orthorhombic Ga₃Mo₃Nb₃TiSc₂ (Cmm2); PBEsol (remark: doubtful: it relaxed to a cell whose proportions differ from the given one's by over 8%); bulk modulus K: 147 GPa
monoclinic AuAsO₂ (P2₁/m); PBEsol; bulk modulus K: 39 GPa
tetragonal GaAgSe₂ (P4₂/m); r²SCAN; bulk modulus K: 9 GPa; vs experimental value: GaAgSe2 (chalcopyrite, I-42d): bulk modulus 65 GPa
ScCu3Al2O6 (P-3m1); PET-MAD-S 1.6 (machine-learned potential); bulk modulus K: 168 GPa
orthorhombic SnInNb₄Hf₄ (Cmmm); PET-OMat-S (machine-learned potential); bulk modulus K: 122 GPa
orthorhombic GaAl₂BAs₄ (Pmm2); PBEsol; bulk modulus K: 81 GPa
rhombohedral Mg₄HgSTe₄ (R3m); PET-MAD-S 1.6 (machine-learned potential); bulk modulus K: 39 GPa
tetragonal Pt₂Ta₅ (I4/mmm); EAM (force field) (remark: doubtful: it relaxed to a cell whose proportions differ from the given one's by over 8%); bulk modulus K: 192 GPa
rhombohedral Mg₅Se₄Te (R3m); SevenNet-0 (machine-learned potential); bulk modulus K: 43 GPa
hexagonal Ga₃AlCo₆Sr₂ (P6̄m2); PBEsol; bulk modulus K: 116 GPa
monoclinic SnSi₄Ge₂C (Pm); PET-MAD-S 1.6 (machine-learned potential); bulk modulus K: 83 GPa
VHf2NbC4 (Pmmm); MACE-MPA-0 (machine-learned potential); bulk modulus K: 272 GPa
NiPdZn2As2 (P-4m2); HSE12s; bulk modulus K: 116 GPa
hexagonal Na₃As (P6₃/mmc); PET-OMAD-S (machine-learned potential); bulk modulus K: 23 GPa; vs experimental value: bulk modulus 24.5 GPa (α)
rhombohedral AlPdO₂ (R3̄m); SevenNet-0 (machine-learned potential); bulk modulus K: 201 GPa
tetragonal RuZnAs (P4/nmm); MACE-MPA-0 (machine-learned potential); bulk modulus K: 104 GPa
tetragonal Mg₂TeSe (P4̄m2); r²SCAN; bulk modulus K: 43 GPa
rhombohedral CaSr₇P₄ (R3m); rVV10; bulk modulus K: 18 GPa
SrGe2S3 (P-3m1); PET-OMat-S (machine-learned potential); bulk modulus K: 58 GPa
Hf3ZrRu4Sb4 (P-43m); PBEsol; bulk modulus K: 154 GPa
AgGa2S3I (Cm); MACE-MPA-0+D3(BJ) (machine-learned potential); bulk modulus K: 43 GPa
MgScPtAu (F-43m); PBEsol; bulk modulus K: 125 GPa
Sr10MgCd (I4/mmm); MACE-MPA-0 (machine-learned potential); bulk modulus K: 14 GPa
trigonal ZrHf₃S₅Te₃ (P3m1); rVV10; bulk modulus K: 33 GPa
tetragonal Ir₂HfB₂ (I4/mmm); PBEsol; bulk modulus K: 290 GPa
tetragonal PdNiTi₂ (P4mm); PBEsol; bulk modulus K: 159 GPa
tetragonal Cu₃AgY₂ (P4mm); PET-OMat-S (machine-learned potential); bulk modulus K: 80 GPa
ZrHfTiO (Immm); PBEsol; bulk modulus K: 149 GPa
Co4P4SeS3 (R3); PET-OMat-S+D3(BJ) (machine-learned potential); bulk modulus K: 159 GPa
tetragonal ScAgFr₂Br₂Cl₄ (I4/mmm); PBEsol; bulk modulus K: 28 GPa
hexagonal Ni₂Ta (P6/mmm); PBEsol; bulk modulus K: 231 GPa
trigonal SnAl₂Fe₃ (P3̄m1); PET-OMat-S (machine-learned potential); bulk modulus K: 155 GPa